According to r2SCAN, Al<sub>9</sub>Nb<sub>3</sub>Ti<sub>4</sub> [No. 123] has a width of hyperbolic range of 0.00 eV and a mean interband ε2 from 800 to 2500 nm of 46. At the r2SCAN level, InCu<sub>2</sub>Dy<sub>2</sub> [No. 127] shows a width of hyperbolic range of 0.00 eV and a mean interband ε2 from 800 to 2500 nm of 32. According to r2SCAN, NbScC [No. 59] has a width of hyperbolic range of 0.06 eV and a mean interband ε2 from 800 to 2500 nm of 29. According to r2SCAN, AlY<sub>2</sub>S [No. 63] has a width of hyperbolic range of 0.00 eV and a mean interband ε2 from 800 to 2500 nm of 29. According to r2SCAN, AgSc<sub>4</sub>S<sub>2</sub> [No. 63] has a width of hyperbolic range of 0.00 eV and a mean interband ε2 from 800 to 2500 nm of 29. According to r2SCAN, AlMgY [No. 74] has a width of hyperbolic range of 0.00 eV and a mean interband ε2 from 800 to 2500 nm of 33. According to r2SCAN, Ag<sub>4</sub>Mg<sub>6</sub>Ca [No. 187] has a width of hyperbolic range of 0.00 eV and a mean interband ε2 from 800 to 2500 nm of 50. According to r2SCAN, Rh<sub>3</sub>MgLa<sub>2</sub>Ge<sub>4</sub> [No. 115] has a width of hyperbolic range of 0.00 eV and a mean interband ε2 from 800 to 2500 nm of 37.